Computed values

When the reaction [C6H6N]* + Hf(NO3)4 → NO3* + [C6H6N]Hf(NO3)3 at a full inhibitor layer of aniline (bound by aniline + OH* → C6H6N* + H2O; 4.2 per nm²), less one molecule per cell, on amorphous HfO2 with 6.7 OH per nm² (1.19 nm² cell) is calculated with r²SCAN+rVV10 (remark: not checked against measurements; one patch of a glass that a learned potential made), the energy of the separated products relative to the separated reactants is 0.20 eV.
We ran transition-state theory on optB88-vdW//r²SCAN+rVV10 on tetrakis(dimethylamido)hafnium adsorbed on a full inhibitor layer of aniline (bound by aniline → C6H6N* + ½ H2; 3.5 per nm²), less one molecule per cell, on W(110) with a (2×1) array of threefold-coordinated O adatoms at a coverage of 0.5 ML (1.70 nm² cell) (remark: not checked against measurements; with estimated vibrations) and found that its Arrhenius E_a for molecular desorption at 250 °C is 1.20 eV, its log10 of the molecular desorption rate constant in s⁻¹ at 150 °C is 4.8, its log10 of the molecular desorption rate constant in s⁻¹ at 250 °C is 7.5 and its log10 of the molecular desorption rate constant in s⁻¹ at 350 °C is 9.4.